{"formula": "monoclinic (P21/c) ZrO2 with Y on 12.5% of the cation sites, Ce on 6.25% of the cation sites and compensating vacancies on 3.12% of the O sites", "case": "stress-free, one quasi-random Zr26Y4Ce2O62 cell", "xc": "DFT-PBEsol", "mean static permittivity (at fixed strain)": 20.9, "lowest principal static permittivity (at fixed strain)": 18.7, "middle principal static permittivity (at fixed strain)": 20.9, "highest principal static permittivity (at fixed strain)": 23.0}
{"formula": "anatase TiO2 with 1 Er for Ti and 1 interstitial H in 8 formula units", "case": "lowest arrangement found, stress-free, space group P1, the ideal anatase cell's axes a ≤ b, single domain at 0 K and fixed strain", "xc": "DFT (LDA)", "remark": "the same calculation in r2SCAN+rVV10 missed its lab check; functionals disagree over twofold along one direction; functionals disagree on whether it's polar; the cell is polar, so this may be a frozen ferroelectric's response", "mean static permittivity": 35.1, "static permittivity along a": 35.5, "static permittivity along b": 46.5, "static permittivity along c": 23.2}